Computed values

compound & symmetry & method & specific heat at constant volume at 298 K [J/(g K)] \\
\hline
Ca$_6$Bi$_2$AsP & P2$_1$/c & r2SCAN+rVV10 & 0.310 \\